Compound & Symmetry & Case & Theory & Remark & Formation energy [eV] \\
\hline
orthorhombic NaO4Cl & Cmcm & neutral O vacancy (site 2 of 2), 36-atom cell, from the pure elements & DFT (PBE) & doubtful: it includes the strain energy of another functional's geometry & -0.12 \\